Compound & Symmetry & System & Theory & Remark & Result \\
\hline
monoclinic (P21/c) Hf0.5Zr0.5O2 with Sc on 12.5% of the cation sites and Mo on 6.25% of the cation sites & - & stress-free, one quasi-random Hf13Zr13Sc4Mo2O64 cell & GGA-PBEsol & - & orientationally averaged static dielectric constant, clamped cell 21.1; ε$_{min}$^S (static, smallest principal value) 16.9; second-largest principal static permittivity at constant strain 21.9; largest principal static dielectric constant at fixed strain 24.4 \\
ZnSnO$_3$ glass & - & reaction Zn-O + H2O → Zn-OH + H-O of one molecule with one Zn-O bond, typical 2.06 Å Zn–O bond, attacked Zn bonded to 4 O, leaving O to 3 Zn and 1 Sn at angles 86°, 109°, 118° to the bond, in the product & r²SCAN+rVV10 & a learned potential made the glass; other bonds change too & d(Zn–O) between the attacked and leaving atoms 3.11 Å; internuclear distance r between the attacked zinc and the oxygen of the attacking molecule 2.12 Å; separation between the incoming molecule's O and the transferred H 1.47 Å; separation between the departing oxygen and the hydrogen being transferred 1.01 Å \\
Cl/Si(100)-(2×1) with Cl-Si-Si-Cl dimers & - & etch step (*Si)2(*SiCl)Si• + Cl2(g) → (*Si)2(*SiCl)SiCl + Cl(g) (the dangling bond taking Cl from Cl2), lateral cell size: 1.18 nm² & rev-vdW-DF2//r²SCAN+rVV10 & not checked against measurements; without the halogen atom's spin-orbit coupling & binding energy of the reactant to the surface (negative if bound) -0.34 eV; net energy change from isolated reactants to isolated products -1.39 eV \\
short-circuited Cr(001)/PbZr$_{0.5}$Ti$_{0.5}$O$_3$(001)/Cr(001) capacitor with a tetragonal P4mm film & - & 17 cation planes thick, ending in (Zr,Ti)O2, ordered alloy, bcc Cr strained to fit the film, abrupt single-domain model & spin-polarized r²SCAN+rVV10 on geometries relaxed without spin & the same calculation in HSE06 missed its lab check; carriers spilled into the film in r2SCAN+rVV10, so barriers and fields reflect a pinned band edge, not the interface & φ$_{Bn}$ at the interface where P points from the electrode into the film 0.74 eV; conduction-band offset from the electrode Fermi level (P toward the interface) -0.13 eV; hole barrier height for polarization directed away from the interface 2.08 eV; hole Schottky barrier height with polarization pointing toward the interface 2.94 eV \\
5-atom Nb cluster on TiN(111) terminated by a complete O layer at the positions of the next N layer & - & adsorbed without reacting with the surface & r²SCAN+rVV10 & this method missed its lab check; a larger cell may hold a lower, longer shape; an idealized termination; the flat form isn't level & E(heaped or upright) − E(flat-lying) -0.74 eV \\
the transition state of the gas-phase protolysis RhCp(CO)2 + CH3CH2OH → Rh(CH3CH2O)(CO)2 + CpH & - & singlet path & ωB97X-D3(BJ) & - & incipient H–C bond distance 1.25 Å; BO_Mayer(H–C) of the forming bond 0.63 \\
monoclinic HfO2 & P21/c & C on O's site next to Mg on Hf's site, charge -2, on the O site with 3 Hf at 2.04 to 2.14 Å & r²SCAN & - & Bader charge on a single O atom at 2.9 Å from the defect centre -1.29 e; Bader charge on a single O atom at 3.0 Å from the defect centre -1.17 e; mean Bader charge per atom for 2 O atoms lying 3.3 Å from the defect center -1.34 e; Bader charge on a single O atom at 3.5 Å from the defect centre -1.35 e; Bader charge on a single Hf atom at 3.6 Å from the defect centre 2.55 e; mean Bader charge per atom for 2 O atoms lying 3.8 Å from the defect center -1.37 e \\
short-circuited Rh(001)/PbZr$_{0.5}$Ti$_{0.5}$O$_3$(001)/Rh(001) capacitor with a tetragonal P4mm film & - & 16 cation planes thick, ending in (Zr,Ti)O2 below and PbO above, ordered alloy, fcc Rh strained to fit the film, single domain, polarized away from the top interface, planes counted from the interface that the polarization points away from & r²SCAN+rVV10 & not checked against measurements; the electrode is strained by up to 6.0%; an interface reacted & N(E$_F$) in cation plane 7 8.4e-06 per eV per cation; N(E$_F$) in cation plane 8 1.2e-06 per eV per cation; N(E$_F$) in cation plane 9 1.5e-06 per eV per cation; N(E$_F$) in cation plane 10 8.2e-06 per eV per cation; N(E$_F$) in cation plane 11 1.4e-05 per eV per cation; N(E$_F$) in cation plane 12 0.00016 per eV per cation \\
H elimination from adsorbed Si$_3$H$_8$ to adsorbed SiH$_3$SiH$_2$SiH$_2$ on Si-terminated RhSi(011) (MnP-type, lattice axes b < a < c) carrying 8.8 Cl/nm² & - & periodic surface cell of 1.58 square nanometres & r²SCAN+rVV10//rev-vdW-DF2 & the same calculation in rev-vdW-DF2 missed its lab check on clean surfaces' barriers; the barrier may be too low, as DFT didn't follow the whole path; the clean surface was searched harder than the layer & E$_{TS}$(covered) − E$_{TS}$(clean), both relative to the gas phase 0.55 eV \\
beta-Si$_3$N$_4$ (0001) (clean surface) & - & N atom (bonded to 2 C and Si, and to Si of the surface; one of 2 alike) of intact adsorbed SiH(NMe2)3, surface concentration Γ = 0.67 nm⁻² & PBEsol ΔSCF on r²SCAN+rVV10 geometries & its lab check passed, but had no case like this; the surface is metastable, as it has a lower form; at best metastable, as a reacted form is lower & N 1s core-level binding energy (CLBE, from the surface's pre-adsorption vacuum level, aligned to one measured peak) 405.92 eV; ΔE$_B$(N 1s) relative to the substrate line 3.10 eV \\
rutile tin(IV) oxide & P4$_2$/mnm & Sn-site Rh, M$_{tot}$ = 2 μ_B at q = +1, M$_{tot}$ = 1 μ_B at q = 0 & DD-r²SCAN & - & mass-weighted displacement ΔQ between charge states +1 and 0 1.19 amu^½ Å; maximum ionic displacement between the +1 and 0 charge states 0.05 Å \\
amorphous InGaZnO4 of low density (5.53 g/cm³) & - & Zn atom (neighbours O at 1.90 and 1.96 Å; H at 1.55 Å; nearest metal Zn at 2.98 Å; 1.55 Å from the defect) at an O vacancy holding two H (charge 0; as two H on metals; the missing O was bonded to 3 In and 1 Ga; nearest metals Ga at 1.9 Å, In at 2.3 Å, In at 2.4 Å, In at 2.8 Å and Zn at 3.3 Å) & r²SCAN & not checked against measurements; a learned potential made the glass; includes a lasting rearrangement of the glass; with the core hole its sign may differ & initial-state Zn 1s core-level binding energy shift relative to the Zn average in the defect-free film 0.90 eV; initial-state chemical shift of the Zn 1s XPS binding energy from the same atom's defect-free value 0.25 eV \\
fluorinated (-111)-oriented slab of monoclinic HfO$_2$ with 18.3 × 10¹⁴ fluorine atoms per cm² & - & reaction Hf(CF3COO)2* + 2 F* → Hf vacancy + HfF2(CF3COO)2(g) at a top Hf atom (originally bonded to 6 F; already out on the surface, 6.3 Å from its lattice site), after surface restructuring, in a cell of 1.31 nm² & RPBE//r²SCAN+rVV10 & not checked against measurements; the surface has many rebuilt forms, and lower ones may exist; the surface is metastable, as it has a lower form & etch product desorption energy 0.51 eV \\
isolated Hf atom adsorbed at the B-type ledge of Al(111) (triangular microfacet geometry) & - & - & RPBE & the same calculation in r2SCAN+rVV10 missed its lab check on barriers; the adatom is metastable, as it's lower once it enters or rearranges the surface & activation energy for adatom hopping on the upper terrace 0.169 eV; E$_d$ for hopping along the lower side of the step edge 0.183 eV; energy barrier for an adatom at the upper step edge to hop down to the lower terrace 0.864 eV; ΔE$_{ES}$ for the hopping mechanism, E$_{TS}$(descent) − E$_{TS}$(terrace) 0.838 eV; push-out barrier for step descent, from the upper edge 0.033 eV; saddle-point energy for step descent by exchange relative to the terrace-diffusion saddle point 0.008 eV \\
surface step Al(C$_2$H$_5$)$_3$Cl* + RuCl(CO)$_3$* → Al(C$_2$H$_5$)$_2$Cl* + Ru(C$_2$H$_5$)Cl(CO)$_3$* on the Al/Ru-terminated (110) face of RuAl & - & - & harmonic transition-state theory on rev-vdW-DF2 & this method missed its lab check on barriers; a ligand is bound by another atom than usual; a lower path, on which other bonds change too, may exist; the barrier may be far too high, as the path may not begin at the reactant's lowest pose; only an estimate, as no saddle converged & log10(k$_{rev}$/s⁻¹) at 300 °C, per site at unit coverages -14.1 \\
V_O near the GeO$_2$/Ge(111) interface & - & at a depth of 3.0 Å in amorphous GeO$_2$ from interface 1, 2-fold coordinated by Ge & HSE & one site in one model & net spin moment, q = 0 0.00 μ_B; smallest Ge-Ge interatomic distance across the vacant site (charge state 0) 2.55 Å \\